First-principles data

With HSE06 hybrid DFT, we obtain for a neutral Cd interstitial in Cd7Se6Te in R3m (42-atom cell, from the pure elements) (remark: doubtful: it includes the strain energy of another functional's geometry) an E_f of 2.21 eV.
With optB88-vdW, we obtain for a neutral Ga vacancy (site 4 of 4) in Ga3As2Sb in R3 (24-atom cell, from the pure elements) (remark: doubtful: it includes the strain energy of another functional's geometry) an E_f of 2.31 eV.
Calculations on neutral V_Mo (site 4 of 5) in NbWMo14 in P4/mmm (32-atom host supercell, chemical potentials taken from the elemental phases) with HSE06 hybrid DFT (remark: doubtful: it includes the strain energy of another functional's geometry) yield an E_f of 4.16 eV.
Calculations on a neutral Zr vacancy (site 2 of 3) in Zr3CrAl2C2 in P3m1 (32-atom cell, from the pure elements) with DFT (PBEsol) yield an E_f of 4.66 eV.
With r2SCAN+D3(BJ), we obtain for neutral Hf_i in HfIn2 in P4/mmm (Hf-rich environment, 24 atoms per supercell) an E_f of 0.57 eV.
Calculations on neutral Al_i in BaPtAl6 in P4/mmm (32-atom host supercell, chemical potentials taken from the elemental phases) with PET-OMAD-S (machine-learned potential) yield an E_f of 0.78 eV.
With HSE06 hybrid DFT, we obtain for a neutral H interstitial in ScPt12Sn3 in P4/mmm (32-atom cell, from the pure elements) (remark: doubtful: it includes the strain energy of another functional's geometry) an E_f of 0.32 eV.
Calculations on a neutral Sn vacancy (site 2 of 2) in Pb5Sn3Te8 in Cmmm (32-atom cell, from the pure elements) with PET-OMAD-S (machine-learned potential) yield an E_f of 1.21 eV.
With HSE06 hybrid DFT, we obtain for a neutral Hg vacancy in Cu2HgSnS2Se2 in C2 (32-atom cell, from the pure elements) (remark: doubtful: it includes the strain energy of another functional's geometry) an E_f of 2.12 eV.
With HSE06 hybrid DFT, we obtain for neutral V_O in Sc3NbO in Pm-3m (40-atom host supercell, chemical potentials taken from the elemental phases) (remark: doubtful: it includes the strain energy of another functional's geometry) an E_f of 5.79 eV.
With HSE06+D3(BJ), we obtain for neutral V_In (next to 1 Ga and 3 Te) in InGaSeTe in R3m (32-atom host supercell, chemical potentials taken from the elemental phases) (remark: doubtful: it includes the strain energy of another functional's geometry) an E_f of 3.06 eV.
With DFT (PBEsol), we obtain for a neutral H interstitial in Hf3PtSe8 in C2/m (36-atom cell, from the pure elements) (remark: doubtful: it includes the strain energy of another functional's geometry) an E_f of 0.68 eV.
Calculations on neutral V_S (next to 4 In) in MgSnIn4S8 in R3m (28-atom host supercell, chemical potentials taken from the elemental phases) with DFT (PBEsol) yield an E_f of 1.80 eV.
With r2SCAN meta-GGA, we obtain for neutral V_Pb in PbOsO3 in I41/amd (40-atom host supercell, chemical potentials taken from the elemental phases) an E_f of 0.93 eV.
With MACE-MPA-0 (machine-learned potential), we obtain for neutral H_i in rutile-type ZrO2 in P42/mnm (O-rich environment, 24 atoms per supercell) an E_f of 0.02 eV.
Calculations on neutral V_B (site 2 of 2) in In2BAs3 in P3m1 (48-atom host supercell, chemical potentials taken from the elemental phases) with r2SCAN+D3(BJ)-ATM (remark: doubtful) yield an E_f of -0.51 eV.